Computed values

trigonal BaMgCu2Si2 (P-3m1)
functional: HSE
computed electronic band gap: 0.0 eV